Within HSE06 hybrid DFT, Cd1 Ti2 [Fmmm] is found to have a N(E) within ~0.4 eV of EF of 0.425 states/eV per atom. Within optB86b-vdW, Sc4Bi2AsTe [Cmmm] is found to have a N(E) within ~0.4 eV of EF of 0.414 states/eV per atom. Within MS-PBEl, Li1 Sc8 Zn1 Zr2 [I4/mmm] is found to have a N(E) within ~0.4 eV of EF of 1.267 states/eV per atom. CdO [Fm-3m] was studied in vdW-DF, where its N(E) within ~0.4 eV of EF equals 0.386 states/eV per atom.